Calculated properties

hexagonal Nb3SnP2 (niobium tin phosphide) [P-6m2, no. 187], partner: Cu(111) by r2SCAN → work of adhesion to Cu(111) by r2SCAN 3.62 J/m², wetting ratio with Cu(111) by r2SCAN 1.16
tetragonal LiTa6C6F2 [P-4m2, no. 115] by r2SCAN → work of adhesion to Cu(111) by r2SCAN 0.18 J/m²